DFT results

Sc4SnGeN (space group Cmcm) / DFT-r2SCAN / EFG tensor eigenvalue V_zz for N: 2.48 ×10²¹ V/m² / (V_xx − V_yy)/V_zz at the N site: 0.00 / N quadrupolar coupling magnitude: 1.23 MHz / highest NQR transition frequency for N: 0.920 MHz